Computed values

- Lu4Pd3PtSi4 (C2): PET-MAD-S 1.6 (machine-learned potential) transverse speed of sound in a polycrystal 1.911 km/s, elastic Debye temperature 240.3 K
- CaGaRhY (Amm2): DFT (PBEsol) transverse speed of sound in a polycrystal 2.026 km/s, elastic Debye temperature 240.0 K
- Au8Nb3Ta (Immm): r2SCAN meta-GGA transverse speed of sound in a polycrystal 2.068 km/s, elastic Debye temperature 268.1 K
- HfSi4Ta4Ti3 (Amm2): PET-OMAD-S (machine-learned potential) transverse speed of sound in a polycrystal 2.199 km/s, elastic Debye temperature 289.2 K
- Al2GeO5 (Cmcm): DFT (PBEsol) transverse speed of sound in a polycrystal 4.889 km/s, elastic Debye temperature 754.1 K
- CaIn4Ir4Sr (Cmmm): PET-OMAD-S (machine-learned potential) transverse speed of sound in a polycrystal 1.558 km/s, elastic Debye temperature 188.2 K
- SSe2TeZn4 (I-42m): DFT (PBEsol) transverse speed of sound in a polycrystal 2.337 km/s, elastic Debye temperature 274.6 K
- AsS2Se3Zr4 (C2/m): SevenNet-0 (machine-learned potential) transverse speed of sound in a polycrystal 2.247 km/s, elastic Debye temperature 261.0 K
- Cs4ZnCdSb2H2 (Pm): PET-OMat-S (machine-learned potential) transverse speed of sound in a polycrystal 1.220 km/s, elastic Debye temperature 119.5 K
- Al3MgSiSr (P3m1): PET-MAD-S 1.6 (machine-learned potential) transverse speed of sound in a polycrystal 3.152 km/s, elastic Debye temperature 374.8 K
- Hf5Si3Zr (Amm2): r2SCAN meta-GGA transverse speed of sound in a polycrystal 2.949 km/s, elastic Debye temperature 364.8 K
- Hf8InGaC4Te2 (Imm2): MACE-MPA-0 (machine-learned potential) transverse speed of sound in a polycrystal 2.738 km/s, elastic Debye temperature 350.4 K
- AlC2TiV3Zn (Cm): MACE-MPA-0 (machine-learned potential) transverse speed of sound in a polycrystal 4.186 km/s, elastic Debye temperature 596.6 K
- Co3Cu3Ni2 (P2/m): SevenNet-l3i5 (machine-learned potential) transverse speed of sound in a polycrystal 2.840 km/s, elastic Debye temperature 424.6 K
- Br4I2K2Te (C2/m): DFT (PBEsol) transverse speed of sound in a polycrystal 0.910 km/s, elastic Debye temperature 92.34 K
- AsB5Bi2P2 (P1): DFT (PBEsol) transverse speed of sound in a polycrystal 3.979 km/s, elastic Debye temperature 530.0 K